Computed values

Au2 H6 K1 Rb3 [No. 164] / r²SCAN / hole mass (in the ab plane): 5.9 m_e / hole mass (along c): 2.8 m_e
LaAgO2 [R-3m] / r²SCAN / hole mass (in the ab plane): 3.3 m_e / hole mass (along c): 4.9 m_e
Br16 Os3 Sc12 [No. 2] / r²SCAN+rVV10 / magnetisation: 0.054 T
In1 Sn4 [No. 71] / r²SCAN / field gradient Vzz (In): 3.69 ×10²¹ V/m² / field gradient's asymmetry (In): 0.14 / quadrupole coupling size (In): 68.9 MHz / highest NQR line (In): 11.5 MHz
Ca2 In3 Ir2 [No. 12] / r²SCAN / elastic constant (C46): 2.0 GPa
Mg12AuIn3 [P4/mmm] / r²SCAN / nearest neighbours (Mg–Au): 2.97 Å / nearest neighbours (Mg–Mg): 2.97 Å / nearest neighbours (Mg–In): 3.12 Å
alpha-Ca(BH4)2 [No. 70] / r²SCAN shifted to the HSE06 gap / refractive index at long wavelengths: 1.61 / electronic permittivity: 2.61 / refractive index at 589 nm: 1.64 / birefringence at long wavelengths: 0.023 / birefringence at 589 nm: 0.026 / Abbe number: 43
Al3 Fe1 Sn2 Zr3 [No. 189] / r²SCAN / bulk modulus: 108 GPa
Hg1 K2 O2 [No. 139] / r²SCAN / electrons per atom (filled shells, K 3p): 6.0 / band centre from the valence band top (filled shells, K 3p): -12.34 eV / electrons per atom (filled shells, Hg 5d): 9.6 / band centre from the valence band top (filled shells, Hg 5d): -6.42 eV / electrons per atom (filled shells, O 2p): 5.2 / band centre from the valence band top (filled shells, O 2p): -1.20 eV
Ba2 S1 Sb2 Sr2 [No. 139] / r²SCAN+rVV10 / mean Bader charge (Ba): 1.36 e / mean Bader charge (Sr): 1.41 e / mean Bader charge (Sb): -2.01 e / mean Bader charge (S): -1.52 e
Mg3 Pd12 Ti1 [No. 123] / r²SCAN / wavelength (dip in reflectance): 450 nm / reflectance (dip in reflectance): 57 %
Ba1 Ca1 Zn3 [No. 63] / r²SCAN / elastic constant (C11): 33.9 GPa / elastic constant (C12): 25.2 GPa / elastic constant (C13): 27.2 GPa / elastic constant (C22): 41.8 GPa / elastic constant (C23): 34.2 GPa / elastic constant (C33): 47.7 GPa
Ag7 Al2 Sr3 [No. 166] / r²SCAN / reflectance (450 nm): 68 % / reflectance (550 nm): 73 % / reflectance (633 nm): 77 % / reflectance (650 nm): 77 %
RbKHg2As2 [P-3m1] / r²SCAN+rVV10 / reflectance (450 nm): 38 % / reflectance (550 nm): 32 % / reflectance (633 nm): 28 % / reflectance (650 nm): 28 %
Mn1 Si2 Ta1 Y2 [No. 115] / r²SCAN / states at Fermi level with spin-orbit coupling: 0.43 per eV per atom / cohesive energy with spin-orbit coupling: 5.32 eV/atom
Rh2 Zn1 [No. 8] / r²SCAN / width of hyperbolic range: 0.00 eV / mean interband ε2 from 800 to 2500 nm: 69
Ag1 Cl6 Mg1 Tl1 [No. 163] / r²SCAN+rVV10 / mean Bader basin volume (Tl): 17.7 Å³ / mean Bader basin volume (Ag): 19.4 Å³ / mean Bader basin volume (Mg): 5.5 Å³ / mean Bader basin volume (Cl): 28.8 Å³
F10 O1 Re1 Sb1 [No. 65] / r²SCAN+rVV10 / quadrupole coupling size (Sb): 185 MHz / highest NQR line (Sb): 55.5 MHz / field gradient Vzz (O): -5.28 ×10²¹ V/m² / field gradient's asymmetry (O): 0.01 / quadrupole coupling size (O): 3.27 MHz / highest NQR line (O): 0.980 MHz
Y5Ge2Sb2 [Cmce] / r²SCAN+rVV10 / reflectance (450 nm): 37 % / reflectance (550 nm): 43 % / reflectance (633 nm): 45 % / reflectance (650 nm): 44 %
MnSbTe [P3m1] / r²SCAN+rVV10 / sizes of spin moments (with spin-orbit coupling, Mn): 3.58 μB / sizes of spin moments (with spin-orbit coupling, Sb): 0.21 μB
Li3InRh2O6 [C2/m] / r²SCAN / formation energy: -1.59 eV/atom
Au11 Ca1 Pd1 [No. 12] / r²SCAN / electrons per atom (filled shells, Pd 4d): 9.5 / band centre from the Fermi level (filled shells, Pd 4d): -2.53 eV / electrons per atom (filled shells, Au 5d): 9.8 / band centre from the Fermi level (filled shells, Au 5d): -4.18 eV
Br1 Cl5 Cs2 Pt1 [No. 107] / r²SCAN+rVV10 / elastic constant (C11): 29.1 GPa / elastic constant (C12): 7.1 GPa / elastic constant (C13): 12.0 GPa / elastic constant (C33): 23.0 GPa / elastic constant (C44): 11.5 GPa / elastic constant (C66): 7.5 GPa
C26H22Br2N2O2 [No. 2] / r²SCAN+rVV10 / nearest neighbours (H–O): 1.00 Å / nearest neighbours (C–H): 1.08 Å / nearest neighbours (C–O): 1.33 Å / nearest neighbours (C–N): 1.34 Å / nearest neighbours (C–C): 1.37 Å / nearest neighbours (H–Br): 2.12 Å